crystal & theory & rigidity modulus μ of the isotropic aggregate [GPa] & tensile modulus (isotropic) [GPa] & Poisson's ratio (polycrystalline average) & stiffness matrix element C11 [GPa] & stiffness matrix element C12 [GPa] & stiffness matrix element C13 [GPa] \\
\hline
skutterudite CeFe₄P₁₂ & vdW-DF-cx & 140 & 330 & 0.178 & 375 & 68.9 & 68.9 \\